Calculated properties

HSE06+D3(BJ) predicts that MgV2Cl6 in C2/m (remark: not the ground state; doubtful) has an effective mass of electrons of 1.05 m_0.

hybrid DFT (HSE06) predicts that RaCd2As2 in P-3m1 has an effective mass of electrons of 0.05 m_0.

LAK gives cubic TaFeSrBaO6 in F-43m, No. 216 (remark: not the ground state) an effective mass of electrons of 0.80 m_0.

DFT (PBEsol) gives monoclinic Sc2Sr2O5 in C2/m, No. 12 an effective mass of electrons of 0.89 m_0.

GAM predicts that monoclinic ZnBr3 in C2, No. 5 (remark: doubtful) has an effective mass of electrons of 1.60 m_0.

optB88-vdW predicts that monoclinic ordered PbSe0.75S0.25 in Cm, No. 8 has an effective mass of electrons of 0.26 m_0.

DFT (r2SCAN) predicts that cubic TiAu3NaTe4 in P-43m, No. 215 has an effective mass of electrons of 0.37 m_0.

LAK predicts that cubic trisodium orthovanadate in P-43m, No. 215 (remark: doubtful) has an effective mass of electrons of 3.00 m_0.

r2SCAN+D3(BJ) gives NaLiIn2Te4 in I-4 an effective mass of electrons of 0.25 m_0.

DFT (r2SCAN) predicts that hexagonal La2NaC3O9F in P-6m2, No. 187 (remark: doubtful: two programs disagree under PBEsol) has an effective mass of electrons of 2.89 m_0.

DFT (r2SCAN) predicts that monoclinic Pb4Se2TeS in Cm, No. 8 (remark: doubtful) has an effective mass of electrons of 0.16 m_0.

TM gives FrCs3Br4 in Cmmm an effective mass of electrons of 0.39 m_0.

vdW-DF-cx gives CaH4S2Br2 in C2/m an effective mass of electrons of 0.71 m_0.

mTASK gives LaLuTa2O8 in C2 (remark: doubtful) an effective mass of electrons of 1.55 m_0.

r2SCAN+D3(BJ)-ATM predicts that tetragonal Pd2Y2O5 in P4_2/m, No. 84 has an effective mass of electrons of 1.47 m_0.

vdW-DF2 predicts that tetragonal BSi2As in I-42d, No. 122 (remark: doubtful) has an effective mass of electrons of 0.33 m_0.